DFT results

Q: What does r2SCAN on r2SCAN+rVV10 geometries give for a surface Rh atom (bonded to 9 Rh, and to Mg of the adsorbate; level with the adsorbate-free surface's top heavy atom; one of 3 alike) beside reacted MgCp2 (split into C5H5Mg (on Rh) and C5H5 (on Rh)) on adsorbate-free Rh(111) (at a coverage of 1.01/nm²) (remark: other products may be lower)?
A: The net Bader charge of the rhodium atom in the ground state is -0.32 e and the Bader charge on Rh in the core-hole state, including the charge of the hole is -0.39 e.